Computed values

compound & system & functional & remark & lowest removal energy found among the sites, with any ligands supplied by the surface [eV] \\
\hline
GaN(0001), with OH on three in four of the top Ga atoms and H2O on the rest, after adsorbing 3.8 HF per nm² & removal of one surface atom as GaF3(g), 1.05 nm² cell & RPBE//r²SCAN+rVV10 & not checked against measurements; a rebuilt layer, which a real surface needn't reach; an upper bound; the polar slab has an unscreened field; the starting surface has a lower form & 1.40 \\
initially bare Pt(111), after adsorbing 5.0 Br per nm² & removal of one surface atom as Pt(g), 0.80 nm² cell & RPBE//r²SCAN+rVV10 & not checked against measurements; an upper bound & 4.92 \\
Si$_{0.5}$Ge$_{0.5}$(100)-(2×1), initially with one H on each dimer atom, in which 6.5 H per nm² have been swapped for Br & removal of one surface atom as GeBr(g), 1.23 nm² surface cell & HSE06//r²SCAN+rVV10 & not checked against measurements; an upper bound; one random arrangement of the alloy & 4.78 \\
HCl/hydroxylated m-HfO$_2$(001), θ(HCl) = 0.9 nm⁻², bridging OH before adsorption 7.6 nm⁻² & removal of one surface atom as H2O(g), 1.05 nm² surface cell & RPBE//r²SCAN+rVV10 & not checked against measurements; an upper bound & 0.58 \\
initially bare MgO(100), after replacing 5.7 O per nm² by 2 Br each & removal of one surface atom as MgBr2(g), 1.41 nm² cell & r²SCAN+rVV10 & not checked against measurements; a rebuilt layer, which a real surface needn't reach; an upper bound & 2.50 \\
fluorinated bixbyite In$_2$O$_3$(111), 3.4 bridging F nm⁻², after 1.7 O nm⁻² were each replaced by 2 F & removal of one surface atom as InF3(g), 1.78 nm² surface cell & HSE06//r²SCAN+rVV10 & not checked against measurements; an upper bound & 4.43 \\
clean InP(110) surface after uptake of 16.3 F atoms/nm² & removal of one surface atom as InF3(g), 1.47 nm² surface cell & r²SCAN+rVV10 & not checked against measurements; a rebuilt layer, which a real surface needn't reach; an upper bound & 3.87 \\
clean Cu(110) surface after uptake of 8.4 O atoms/nm² & removal of one surface atom as CuO(g), 0.72 nm² surface cell & rev-vdW-DF2//r²SCAN+rVV10 & not checked against measurements; a rebuilt layer, which a real surface needn't reach; an upper bound & 5.12 \\
mixed H/I-terminated Si(100)-(2×1), made from the one-H-per-dimer-atom surface by replacing 0.8 H per nm² with I & removal of one surface atom as SiI(g), 1.18 nm² surface cell & RPBE//r²SCAN+rVV10 & not checked against measurements; an upper bound & 5.27 \\
clean Al(110) surface after uptake of 8.9 S atoms/nm² & removal of one surface atom as Al(g), 0.90 nm² surface cell & RPBE//r²SCAN+rVV10 & not checked against measurements; a rebuilt layer, which a real surface needn't reach; an upper bound & 2.85 \\
wurtzite ZnO(0001) hydroxylated with 5.6 bridging OH per nm², after adsorption of 7.4 HCl per nm² & removal of one surface atom as H2O(g), 1.08 nm² surface cell & HSE06//r²SCAN+rVV10 & not checked against measurements; a rebuilt layer, which a real surface needn't reach; an upper bound; the polar slab has an unscreened field & 0.92 \\
OH-terminated a-InGaZnO$_4$ with 3.4 HF/nm² adsorbed (rearranged structure) & removal of one surface atom as H2O(g), 1.16 nm² surface cell & r²SCAN+rVV10 & not checked against measurements; a rebuilt layer, which a real surface needn't reach; an upper bound; one patch of a glass that a learned potential made & 1.28 \\
HCl/α-Al$_2$O$_3$(0001) adsorption system (10.2 molecules nm⁻², initially clean surface) & removal of one surface atom as AlCl3(g), 1.37 nm² surface cell & rev-vdW-DF2//r²SCAN+rVV10 & not checked against measurements; a rebuilt layer, which a real surface needn't reach; an upper bound & 1.09 \\
clean W(110) surface after uptake of 21.2 O atoms/nm² & removal of one surface atom as WO2(g), 0.85 nm² surface cell & rev-vdW-DF2//r²SCAN+rVV10 & not checked against measurements; a rebuilt layer, which a real surface needn't reach; an upper bound; this coverage is unstable against its neighbours, or a lower structure was missed & 5.48 \\
initially clean monoclinic ZrO$_2$($\bar{1}$11) with 5.3 O per nm² each replaced by 2 Cl & removal of one surface atom as ZrCl4(g), 1.33 nm² surface cell & r²SCAN+rVV10 & not checked against measurements; a rebuilt layer, which a real surface needn't reach; an upper bound & 1.33 \\
HCl-modified hydroxylated α-cristobalite SiO$_2$(101), starting from 4.9 single silanols per nm² and adsorbing 0.6 HCl per nm² & removal of one surface atom as H2O(g), 1.63 nm² surface cell & rev-vdW-DF2//r²SCAN+rVV10 & not checked against measurements; an upper bound & 0.62 \\
clean Ru(0001) surface & removal of one surface atom as Ru(g), 0.76 nm² surface cell & rev-vdW-DF2//r²SCAN+rVV10 & not checked against measurements; an upper bound & 8.71 \\
single-layer MoS$_2$ after substitution of 2 O for each of 5.7 S atoms per nm² & removal of one surface atom as SO2(g), 1.40 nm² surface cell & RPBE//r²SCAN+rVV10 & not checked against measurements; a rebuilt layer, which a real surface needn't reach; an upper bound & 0.41 \\
hydroxylated rutile SnO2(110), with 4.7 terminal OH and 4.7 bridging OH per nm², after adsorbing 1.6 HCl per nm² & removal of one surface atom as H2O(g), 1.29 nm² surface cell & RPBE//r²SCAN+rVV10 & not checked against measurements; an upper bound; sensitive to the slab's thickness & 0.48 \\
initially bare TiN(100) with 2.8 N per nm² removed and 3 F put in place of each & removal of one surface atom as TiF4(g), 0.71 nm² surface cell & RPBE//r²SCAN+rVV10 & not checked against measurements; a rebuilt layer, which a real surface needn't reach; an upper bound & 1.66 \\
HF/β-Si$_3$N$_4$(10$\bar{1}$0) (6.8 molecules nm⁻² adsorbed on the clean surface) & removal of one surface atom as NH3(g), 1.32 nm² surface cell & r²SCAN+rVV10 & not checked against measurements; a rebuilt layer, which a real surface needn't reach; an upper bound & 0.58 \\
4H-SiC(0001), with one H on each top Si atom, after adsorbing 12.2 O per nm² & removal of one surface atom as SiO(g), 0.98 nm² surface cell & r²SCAN+rVV10 & not checked against measurements; a rebuilt layer, which a real surface needn't reach; an upper bound; on the hexagonally stacked one of this polytype's two terraces & 11.40 \\
AlN(10-10), with one NH2 on each top Al and one H on each top N, after adsorbing 6.5 HCl per nm² & removal of one surface atom as NH3(g), 0.93 nm² cell & rev-vdW-DF2//r²SCAN+rVV10 & not checked against measurements; an upper bound & 0.78 \\
anatase TiO$_2$(001) bearing 4.7 terminal OH groups per nm², after uptake of 0.8 HF per nm² & removal of one surface atom as H2O(g), 1.28 nm² surface cell & r²SCAN+rVV10 & not checked against measurements; a rebuilt layer, which a real surface needn't reach; an upper bound & 0.89 \\
initially bare (110)-oriented GaAs after a surface uptake of 2.2 × 10¹⁴ HF/cm² & removal of one surface atom as GaF3(g), 1.35 nm² surface cell & rev-vdW-DF2//r²SCAN+rVV10 & not checked against measurements; an upper bound & 2.85 \\
clean Ni(100) surface after uptake of 12.5 N atoms/nm² & removal of one surface atom as Ni(g), 0.96 nm² surface cell & r²SCAN+rVV10 & not checked against measurements; a lower structure may exist; a rebuilt layer, which a real surface needn't reach; an upper bound; its electronic state is in doubt; the slab may be too thin & 5.82 \\
initially bare CoSi2(111), ending in a Si-Co-Si trilayer, after adsorbing 24.6 H per nm² & removal of one surface atom as CoH(g), 1.10 nm² surface cell & r²SCAN+rVV10 & not checked against measurements; a rebuilt layer, which a real surface needn't reach; an upper bound & 4.57 \\
initially bare cubic TaN(100), after replacing 10.4 N per nm² by O & removal of one surface atom as NO(g), 0.77 nm² cell & r²SCAN+rVV10 & not checked against measurements; a rebuilt layer, which a real surface needn't reach; an upper bound; r2SCAN+rVV10's magnetism here may be an artefact; the starting surface has a lower form & 9.65 \\
clean Ag(100) surface after uptake of 3.0 Cl atoms/nm² & removal of one surface atom as AgCl(g), 1.33 nm² surface cell & r²SCAN+rVV10 & not checked against measurements; an upper bound & 3.76 \\
clean Mo(110) surface after uptake of 10.7 Br atoms/nm² & removal of one surface atom as MoBr5(g), 0.84 nm² surface cell & r²SCAN+rVV10 & not checked against measurements; an upper bound & 5.23 \\
rearranged form of bare C54-TiSi2(001), after adsorbing 15.3 Cl per nm² & removal of one surface atom as TiCl3(g), 1.57 nm² surface cell & r²SCAN+rVV10 & not checked against measurements; a rebuilt layer, which a real surface needn't reach; an upper bound & 2.20 \\